With r2SCAN, we obtain for Cu impurity at the fcc Rh Σ9 (114)[1-10] symmetric tilt GB (substituted for Rh, areal solute concentration 0.82 atoms/nm²) a minimum Cu-Rh distance of 2.55 Å, a Bader partial charge on the Cu solute of 0.21 e and an expansion normal to the boundary relative to the clean boundary of -0.01 Å.